First-principles data

We ran binary-encounter-Bethe (BEB) theory on G0W0 levels//ωB97X-D3(BJ) on gaseous NCl2 (name: nitrogen dichloride) (remark: not checked against measurements) and found that its total electron ionization cross section at 12 eV is 0.106 Å², its total electron ionization cross section at 15 eV is 0.977 Å², its total electron ionization cross section at 20 eV is 2.86 Å², its total electron ionization cross section at 30 eV is 5.57 Å², its total electron ionization cross section at 50 eV is 7.88 Å² and its total electron ionization cross section at 70 eV is 8.37 Å².
We ran harmonic transition-state theory on RPBE//rev-vdW-DF2 on the dissociation of adsorbed SiH2Cl2 into adsorbed SiH2Cl and Cl on PF3-precovered Ni/Si-terminated NiSi(111) (2.6 PF3/nm²) (1.16 nm² cell) (remark: the saddle is mainly another motion than the bond's breaking) and found that its 300 °C reverse rate constant per site at unit coverages, log10(k/s⁻¹) is -3.8 and its log₁₀ of the reaction probability per gas-surface collision at 300 °C, without blocking by the layer is -16.2.
When vanadium (V, which isn't a vacancy) on As's site in As2Se3 (C2/m) (on the 4i site with 6 Se neighbours at a mean 2.68 Å, with the pure elements as reservoirs) is calculated with rev-vdW-DF2 with HSE06 band edges (remark: not checked against measurements), the formation energy with the Fermi level at midgap is -1.26 eV and the preferred defect charge q with the electron chemical potential at mid-gap is 0.00 e.
When the gas-phase dissociation RuH(iPr-amd)(CO)2 → RuH(CO)2 + iPr-amd (iPr-amd: N,N'-diisopropylacetamidinato) is calculated with r²SCAN-D4//ωB97X-D3(BJ) (remark: not checked against measurements), the 0 K bond dissociation energy is 4.23 eV.
When a single magnesium adatom at the B-type step edge, with its triangular microfacet, on titanium (0001) is calculated with RPBE, the E(step foot) − E(terrace) is -0.245 eV.
We ran hybrid DFT (HSE06) on the Cd_Ga–S_N center in hexagonal gallium nitride (charge +1, spin 1/2, about C1 symmetry, nucleus: S with 3 Ga at 2.22 to 2.24 Å and 1 Cd at 2.40 Å, part of the defect, 3.48 Å from the atom with the most spin) (remark: the isotropic part lacks core polarization) and found that its ³³S hfcc a_iso is -0.89 MHz and its b(³³S) [A∥ = a + 2b] is 2.77 MHz.
We ran RPBE//rev-vdW-DF2 on the reaction Co(iPr-amd)2* → Co(CH3CH(CH3)NC(CH3)NC(CH3)CH3)(iPr-amd)* + H* on Co/Si-terminated CoSi(100) precovered with 5.1 Cl per nm² (1.56 nm² cell, iPr-amd: N,N'-diisopropylacetamidinate) (remark: includes a transfer of charge that depends on the cell, and is probably overstated; may be bound too weakly, as this method favours another spin) and found that its activation energy from the adsorbed reactant is 2.25 eV.
When self-trapped holes (a peroxide at charge +2) in amorphous In-Ga-Zn oxide (In:Ga:Zn = 1:4:1) (Fermi level at the conduction band minimum, against the perfect film) is calculated with DD-PBE0 (remark: a learned potential made the glass; not checked against measurements, and a related check on crystals missed), the standard deviation of the site-resolved formation energy at the valence band maximum (q = +2) is 0.46 eV.
We ran rev-vdW-DF2 on an ordered monolayer of the thiol C6H5F9S (R-SH → RS* + H*, R = 1H,1H,2H,2H-perfluorohexyl, H* on a surface anion) on bare SnO2(110) in the rutile structure (1.86 molecules per nm², 2 per cell) (remark: this kind of calculation missed its lab check; sensitive to the slab's thickness; such changes were mostly too negative) and found that its vacuum level shift ΔE_vac on coating, excluding band bending is -0.57 eV.
We ran hybrid DFT (HSE06) on an O vacancy with added N near the interface of amorphous HfO2 on amorphous In2O3 (2.0 Å into the amorphous HfO2 from interface 1) (remark: one site in one model; one charge is only metastable; includes a wider rearrangement of the stack; this method missed its lab check) and found that its (+1/0) charge transition level above the a-In2O3 VBM is 2.81 eV and its (+1/-1) charge transition level above the a-In2O3 VBM is 2.30 eV.
When the third transition state in the aqueous oxidation of the Si-Si bond of SiF3-SiH3 (a cluster model of silicon) by HO2⁻ (3 further explicit waters, etchant at 1 mol/L, multistep oxidation; at this point: Si-O breaks) is calculated with ωB97M-V/SMD//B3LYP-D4, the Si-Si Wiberg bond order (bond to the leaving group) is 0.84, the IAO partial charge of the central Si is 1.64 e and the partial charge on the leaving silicon from intrinsic atomic orbital analysis is 0.28 e.
When TaBr adsorbed on Al-terminated Al3Ta(110) precovered with 6.5 Al per nm² (1.4 nm² cell) is calculated with rev-vdW-DF2, the total net Bader charge summed over the adsorbate atoms is -0.46 e, the work function shift upon adsorption is 0.25 eV and the upper end of the adsorbate's harmonic vibrational spectrum is 234 cm^-1.
When the reaction of HOCl with SiH4 in water to give HCl and SiH3(OH) (undissociated molecules at 1 mol/L in pure water, no explicit solvent) is calculated with ωB97M-V/SMD//B3LYP-D4 (remark: checked against only a few measurements), the G(products) − G(reactants) at 25 °C is -327.8 kJ mol⁻¹ and the electronic reaction energy ΔE is -335.4 kJ mol⁻¹.
When the reaction CCTBA → CO* + C11H10Co2O5* (dissociative adsorption) on Mo(110) surface, no adsorbates or surface termination groups (1.12 nm² cell) is calculated with RPBE//r²SCAN+rVV10 (remark: not checked against measurements), the reactant adsorption energy (negative if bound) is -2.11 eV, the reaction energy ΔE, separated reactants → product is -1.90 eV and the best-site reaction energy, separated reactants to product (best of the sites found) is -3.54 eV.
When the band of the Hf-O stretch of O bonded to Hf and Mg (one mode per cell) at the reacting site after the step Mg-O-H* + Hf(NMe2)4 → Mg-O-Hf(NMe2)3* + HNMe2 (earlier: MgCp2 binds at O-H and loses Cp as CpH, then H2O replaces the grafted group's Cp with OH, releasing CpH) on Q³ α-cristobalite SiO2(101) surface (4.9 SiOH nm⁻²) (1.6 nm² cell) is calculated with rev-vdW-DF2 (remark: not checked against measurements; the product may have lower forms), the infrared intensity I⊥ (per cell, field perpendicular to the surface plane) is 240 km/mol.
We ran hybrid DFT (HSE06) on a Br_O center in tetragonal perovskite PTO (on the 1b site with 1 Ti neighbours at a mean 1.76 Å) (remark: this method missed its lab check on levels) and found that its luminescence band width at 300 K for capture of a hole by the defect with charge 0 is 0.67 eV.
When an O atom (bonded to 4 Zn at 1.85 to 2.06 Å) in amorphous oxide of Ga and Zn in the atomic ratio 1:5 (defect-free, quenched sample 3) is calculated with DFT (r2SCAN) (remark: such values missed their lab check; a learned potential made the glass), the ¹⁷O quadrupole coupling constant (C_Q) is 1.93 MHz and the quadrupolar asymmetry parameter ηQ is 0.32.
When hydrolysis of the Ge–Si bond in the SiGe cluster model Ge(OH)F2-SiH3 by H2O in aqueous solution (3 further explicit waters, in pure water, associative path) is calculated with ωB97M-V/C-PCM//B3LYP-D4 (remark: this method missed its lab check), the complexation free energy at 25 °C (reactant complex minus separated reactants) is 8.9 kJ mol⁻¹, the G(TS1) − G(separated reactants) for Ge–O bond formation with H transfer at 25 °C is 52.5 kJ mol⁻¹, the Gibbs free energy change for forming the intermediate adduct from the separated reactants at 25 °C is 28.3 kJ mol⁻¹, the relative Gibbs energy of TS2 (Ge-Si cleavage and H transfer, 25 °C, separated reactants = 0) is 198.0 kJ mol⁻¹ and the ΔG(separated reactants → product complex) at 25 °C is 16.7 kJ mol⁻¹.
When Al on La's site next to Sr on La's site in hexagonal La2O3 (P-3m1) (charge -1, C1 but nearly Cs symmetry, local vibrational mode: the highest of 4, mainly a stretch of O-Al) is calculated with DFT (r2SCAN) (remark: its lab check passed, but had no case like this), the harmonic vibrational frequency is 677 cm^-1 and the ¹⁸O-labelled mode wavenumber in the harmonic approximation (label replacing one ¹⁶O at 1.79 Å from the Al of the defect) is 669 cm^-1.
When a vanadium dopant on a B site in c-boron nitride (charge -1, spin 3/2, about C3v symmetry, nucleus: B with 4 N at 1.50 to 1.59 Å, 2.57 Å from the atom with the most spin, mean of 3 alike) is calculated with DD-PBE0 on HSE06 geometries (remark: the sign means little, as η is near 1), the nuclear quadrupole coupling constant of ¹¹B is 0.49 MHz.
We ran r²SCAN+rVV10 on rescaled PBEsol geometries on adsorbed atomic F on the (110) surface of nickel monoaluminide (Pm-3m) (unreconstructed, with the step along [1-11], on the vicinal (5 4 -1) surface with terraces 10.5 Å wide, one F per 9.9 Å of step, with F in the terrace's middle, bonded to 2 Al of the terrace) (remark: not checked against measurements) and found that its energy relative to the most stable terrace site is 0.00 eV.
We ran HSE06+D3(BJ) on an S vacancy decorated with 2 H atoms in the interfacial region of amorphous SiO2 on monolayer MoS2 (1.5 Å into the monolayer MoS2 from interface 1) (remark: one site in one model; shallow levels aren't counted) and found that its thermodynamically stable charge state for a Fermi energy at the VBM of single-layer MoS2 is 2 e and its net charge of the most stable defect state when the Fermi level is aligned with the CBM of the MoS2 monolayer is -1 e.
When the recoil ejection of WCl from the surface of surface obtained by adding 7.1 Cl atoms per nm² to bare W(110) (kick along the outward normal to the group WCl as a whole with ligands that it shared with its neighbours, which has 10 W-W, 1 W-Cl and 2 Cl-W bonds to the surface and whose W lies 1.93 Å below the highest atom, 0.85 nm² cell at 0 K) is calculated with r²SCAN+rVV10 on r²SCAN geometries (remark: the same calculation in r2SCAN missed its lab check on differences between elements' cohesive energies), the frozen-geometry removal energy E_rem of neutral WCl is 10.97 eV.
We ran DD-PBE0 on HSE06 geometries on a Cd_Si center in zinc-blende SiGe (an ordered alloy, charge -1, spin 1/2, about Cs symmetry, nucleus: Ge with 4 Si at 2.39 to 2.40 Å, 3.79 Å from the atom with the most spin) (remark: sensitive to the k-mesh; the isotropic part lacks core polarization) and found that its ⁷³Ge Fermi contact hyperfine interaction is -5.49 MHz and its b(⁷³Ge) (hyperfine tensor with A∥ = a + 2b) is -1.85 MHz.